Computed values

Task: estimate the ωB97X-D3(BJ) result for gaseous ICl3⁺ (doublet, rearranged, cation of: iodine trichloride).
Answer: I-Cl distance (min.) 2.241 Å

Q: What does PBE0-D3(BJ) give for the gas-phase reaction PbH2 → Pb + H2 (remark: not checked against measurements; the products need a change of spin)?
A: The ΔH‡_298K for a single step is 86.4 kJ mol⁻¹ and the ΔS^‡ for one step at 298 K, 1 bar is -4 J/(mol K).

Task: estimate the DD-r²SCAN result for a W substitutional on Hf in monoclinic hafnium oxide (net spin 2 μB at charge -2 and 1 μB at charge -3, in a metastable form at charge -2) (remark: one charge is never the lowest (negative U); the same atoms are lower as another defect; from an extrapolated curve; such values missed their lab check).
Answer: energy released on relaxing charge state -3 from the equilibrium geometry of charge state -2 to its own 2.99 eV

Q: What does scalar-relativistic Hartree-Fock give for a pair of neutral Al and Pd atoms in vacuum (lowest electronic state found, relative to the separate atoms) (remark: not checked against measurements)?
A: The two-body interaction energy at 1.8 Å separation is 0.830 eV and the two-body interaction energy at 2 Å separation is -0.638 eV.

Task: estimate the B2GP-PLYP-D3(BJ)//ωB97X-D3(BJ) result for the dipolar dissociation (DD) channel e⁻ + C2F2 → F⁻ + [C2F]⁺ + e⁻ (gas phase) (parent molecule: difluoroacetylene) (remark: not checked against measurements).
Answer: thermochemical threshold Eth(0 K) 13.22 eV

Task: estimate the r²SCAN on HSE06 geometries result for Ti on Si's site in Si2N2O (Cmc21) (charge -1, spin 1/2, about C1 symmetry, nucleus: Ti with 1 O at 1.84 Å and 3 N at 1.95 to 1.97 Å, part of the defect and with the most spin) (remark: transition-metal guests' couplings missed their lab check; the orbital term is left out, and may be large; in a test radical the isotropic part was over 25% off the all-electron value).
Answer: dipolar hyperfine constant T for ⁴⁷Ti (A∥ = a_iso + 2T) 14.2 MHz

Q: What does rev-vdW-DF2//r²SCAN+rVV10 give for the reaction C5H7O2* + H2 → Hacac + H* at a full inhibitor layer of acetylacetone (enol) (bound by Hacac → C5H7O2* + ½ H2; 2.7 per nm²) on bare W(110) (1.48 nm² cell) (remark: r2SCAN+rVV10 missed its lab check on layers' densities and losses)?
A: The ETS − EIS, with the adsorbed state as initial state (IS) is 0.57 eV, the transition-state energy referenced to the reactants at infinite separation is 0.52 eV, the greatest barrier out of a local minimum on the reaction path is 1.58 eV, the adsorbed-product state energy with respect to the isolated reactants is -0.16 eV, the energy of the separated products relative to the separated reactants is 2.05 eV and the desorption energy E_des of the gas-phase product is 2.21 eV.

Task: estimate the LAK on r²SCAN geometries result for an H atom (of a hydroxyl; nearest O at 0.973 and 2.01 Å; its O has Zn at 1.93 Å (which has 4 O), Zn at 1.98 Å (5 O)) at interstitial H (charge -1; as a hydroxyl; nearest metals Zn at 2.4 Å, Zn at 2.6 Å, In at 2.8 Å, Zn at 3.2 Å and In at 3.3 Å) in low-density non-crystalline InGaZnO4 (mass density 5.53 g/cm³) (remark: such values missed their lab check, which had only other elements; a learned potential made the glass; metals trap two of the electrons, and in HSE06 such forms are almost never as stable as charge +1).
Answer: ²H quadrupole coupling constant C_Q 0.272 MHz and EFG asymmetry parameter η 0.04